Crystal  Symmetry  Case  Method  Remark  Result  experiment
cubic TiRh7  Fm-3m  +3% (001) biaxial strain  GGA-PBEsol  without LO-TO splitting  highest optical phonon frequency at Γ 248 cm^-1  -
monoclinic Na2Hf2O5  C2/m  +0.75% [100] uniaxial strain  DD-PBE0  -  calculated E_g^dir 6.659 eV  -
hexagonal diamond tin  P63/mmc  (0001) in-plane biaxial strain of -1.5%, no out-of-plane cell relaxation  GGA-PBEsol  -  calculated E_gap 0.00 eV  unstrained Sn (α (gray tin), Fd-3m): band gap 0.0 eV (zero-gap)
monoclinic MgGaTlSe2Te2  C2  strained +3% in shear between [001] and [010]  GGA-PBEsol  without LO-TO splitting  highest optical phonon frequency at Γ 257 cm^-1  -
hexagonal silica  P6322  -  HSE  -  unit cell dimension a 5.077 Å; cell parameter along the c axis 8.555 Å; volumetric mass density 2.090 g/cc; mean NN distance 1.605 Å; d_min(O–first shell) 1.602 Å; longest O–neighbour distance in the first coordination sphere 1.608 Å  a = 5.01 Å (β-tridymite (intermediate)); SiO2 (phase not stated): density 2.66 g/cm³ (specific gravity)
tetragonal Zn3S2Te  I-4m2  -1.5% axial strain along [001] at fixed cross-section  PET-OMat-S (machine-learned potential)  -  E_strained − E_unstrained 1.249 meV atom⁻¹; uniaxial stress σ (positive in tension) -1.148 GPa  -
monoclinic InAlSTe  Pm  +1% (001) biaxial strain  PET-OMAD-S+D3(BJ) (machine-learned potential)  -  E_strained − E_unstrained 0.904 meV atom⁻¹; mean in-plane stress (negative in compression) 0.598 GPa  -
K4Na2Li2Te3Se  Fmm2  -  AK13  -  one-third of the trace of the high-frequency dielectric tensor 3.250; mean long-wavelength refractive index 1.803  -
rhombohedral Na2ScO6Br  R-3  -  MACE-MPA-0 (machine-learned potential)  without LO-TO splitting  highest optical phonon frequency at Γ 676 cm^-1  -
rhombohedral lithium hydride  R3m  -4.5% (0001) biaxial strain  DFT-LDA  -  E_strained − E_unstrained 15.21 meV atom⁻¹; mean in-plane stress (negative in compression) -6.549 GPa  -
B5P4Sb  Imm2  -  GGA-PBEsol  -  transverse wave speed c_T in a polycrystalline solid 5.981 km/s; Θ_D (elastic) 839.9 K  -
tetragonal CaLa2InS  P4/mmm  -  GGA-PBEsol  -  DOS near E_F (about ±0.2 eV) 0.595 states/eV per atom; polycrystalline shear modulus in the Voigt-Reuss-Hill approximation 28.36 GPa; Hill-averaged Young's modulus 71.82 GPa; C11 141.1 GPa; C12 9.27 GPa; C13 14.18 GPa  -